(010) Ba$_2$Se$_3$ surface in P$\bar{1}$, No. 2, 4.9 Å film / HSE06 hybrid DFT / E$_{vac}$ − E$_{CBM}$ 1.83 eV
CaSb$_2$S$_4$ in P1, No. 1, Bi$_{Sb}$ center (site 3 of 4), 1 in 8 / DFT (PBEsol) / lattice constant a 7.392 Å / cell parameter along the b axis 7.498 Å / unit-cell edge length c 7.669 Å / mean dopant-site bond length (CN = 6) 2.831 Å / ΔV$_{atom}$/V$_{atom}$ 1.374 %
Mg$_3$In$_2$Sn$_3$ in P$\bar{1}$, No. 2, Cd$_{Sn}$ center (next to 4 In, 6 Mg and 2 Sn), 1 in 12 / r2SCAN meta-GGA (remark: doubtful: the cells may differ in a second way, such as a distortion that only some of them made, so their differences needn't come from the stated change) / substitutional energy -0.07 eV
Sr$_2$AlNbO$_6$ in Fm$\bar{3}$m, No. 225, Ni$_{Nb}$ center, 1 in 4 / HSE06 hybrid DFT (remark: doubtful: the moment doesn't fit the electron count, so bands are partly filled on this k-mesh) / calculated width of the largest electronic gap close to E$_F$ 2.163 eV / calculated energy of the lowest unoccupied state relative to the highest occupied state 0.000 eV / total spin magnetic moment of the cell 0.500 μ_B / maximum spin magnetic moment on a single atom 0.087 μ_B
trirutile NiTa$_2$O$_6$, Sn$_{Ta}$ center, 1 in 8 / r2SCAN meta-GGA / total spin magnetic moment of the cell 7 μ_B / maximum spin magnetic moment on a single atom 1.685 μ_B
LaYGeSe in R3m, No. 160 / optB88-vdW / DOS within ~0.4 eV of E$_F$ 0.332 states/eV per atom
(110) Zn$_3$S$_2$Se surface in Cmc2$_1$, No. 36, 7.6 Å film / r²SCAN+SOC / E$_{vac}$ − E$_{CBM}$ 3.30 eV
Sr2Au3AgAl4 in C222, Zn substituting for Al (site 3 of 3), 1 in 12 / HSE06 hybrid DFT / DOS within ~0.4 eV of E$_F$ 0.409 states/eV per atom